DFT results

MgZnHfO4 (Imma, No. 74); r2SCAN; E_coh with spin-orbit coupling 5.82 eV atom⁻¹
PbIr2O6 (P-31m); r2SCAN; λ_dip (reflectance) 430 nm; dip reflectivity R_dip 14 %
AgZn3Al3 (P63/m); r2SCAN; formation energy 0.06 eV atom⁻¹
Hf2TaPt9 (P4/mmm, No. 123); r2SCAN; avg. Im ε_inter for λ from 800 to 2500 nm 15
Nb3Fe8Ir (P3m1, No. 156); r2SCAN (remark: metallic, and in good metals electrons carry most of the heat); K/G 2.08; longitudinal sound velocity vL 5.49 km s⁻¹; shear sound velocity 2.97 km s⁻¹; average acoustic velocity 3.32 km s⁻¹; Debye temperature (ΘD) 417 K; minimal lattice thermal conductivity (k_min) 1.1 W/mK
LaY2Rh (Pnma); r2SCAN; logarithmic derivative of the magnetic moment with respect to volume 1.53; bulk modulus 50.7 GPa
Mo2Rh5Pt (Amm2, No. 38); r2SCAN; volume 14.2 Å³ per atom
Mg4PtAu (P4/mmm); r2SCAN; incompressibility 67 GPa
Au8InGe2 (C2/m, No. 12); r2SCAN; Au 5d PDOS at EF (states/eV/Au atom) 0.083; In 5s PDOS at EF (states/eV/In atom) 0.16; In 5p PDOS at EF (states/eV/In atom) 0.29; Ge 4s PDOS at EF (states/eV/Ge atom) 0.074; Ge 4p PDOS at EF (states/eV/Ge atom) 0.38
LuPuO4 (P4/mmm); r2SCAN; magnetic moment 0.50 μB/atom
ZnC2O4·4H2O (P3_121, No. 152); r²SCAN+rVV10 shifted to the HSE06 gap; refractive index in the long-wavelength limit 1.51; optical dielectric constant 2.29; n(589 nm) 1.53; optical birefringence (λ → ∞) 0.007; birefringence Δn at 589 nm 0.008; Abbe coefficient 61
Mn5Al (C2/m, No. 12); r2SCAN; logarithmic derivative of the magnetic moment with respect to volume 0.87; bulk modulus 72.1 GPa
LaCuGe2 (Cmcm, No. 63); r2SCAN; Cu NQCC (absolute value) 0.819 MHz; highest NQR transition frequency for Cu 0.470 MHz
C9H13N3O5 (P2_1, No. 4); r²SCAN+rVV10 shifted to the HSE06 gap; energy at which direct absorption first reaches 1 per micrometre 5.69 eV; computed absorption threshold measured from the band-gap energy 0.00 eV; energy at which direct absorption first reaches 10 per micrometre 6.09 eV; direct optical absorption coefficient α at λ = 589 nm 0.00 per μm; ideal solar cell efficiency for a 0.5 μm thick absorber with direct absorption only 0.0 %
CsNa(SH)2 (I4/m, No. 87); r2SCAN; main component Vzz of the EFG tensor at S 18.0 ×10²¹ V/m²; asymmetry parameter of the electric field gradient at S 0.08; S NQCC (absolute value) 30.1 MHz; highest NQR transition frequency for S 15.1 MHz
Ag2AuZn2 (C2/m, No. 12); r2SCAN (remark: elastically unstable); D_calc 11.3 g/cm³
Co12Pt17 (I-43m, No. 217); r2SCAN; magnetisation μ0M 0.93 T; spin polarisation at the Fermi level -55 %
CdBeS2 (I-42d); r2SCAN; Cd 4d PDOS per atom integrated over occupied states 10; centre of gravity of the occupied Cd 4d states with respect to the top of the valence band -7.60 eV; S 3p PDOS per atom integrated over occupied states 4.8; centre of gravity of the occupied S 3p states with respect to the top of the valence band -2.29 eV
MgFePt6 (P4/mmm, No. 123); r2SCAN (remark: metallic, and in good metals electrons carry most of the heat); K/G 2.50; longitudinal sound velocity vL 4.45 km s⁻¹; shear sound velocity 2.27 km s⁻¹; average acoustic velocity 2.55 km s⁻¹; Debye temperature (ΘD) 308 K; minimal lattice thermal conductivity (k_min) 0.83 W/mK
AgSe2Br (P2_1/c, No. 14); r²SCAN+rVV10; volume 26.4 Å³ per atom
Sc4NiPt5 (C2/m, No. 12); r2SCAN; formation energy -1.14 eV atom⁻¹
CaPd3Ti4O12 (Im-3, No. 204); r2SCAN; mean Ca Bader volume 10.8 Å3; mean Pd Bader volume 13.9 Å3; mean Ti Bader volume 6.8 Å3; mean O Bader volume 10.9 Å3
PtS2O6F2 (P-3, No. 147); r²SCAN+rVV10; E_coh with spin-orbit coupling 4.00 eV atom⁻¹
FeAu3 (P4/mmm, No. 123); r2SCAN; D(EF) 0.47 per eV per atom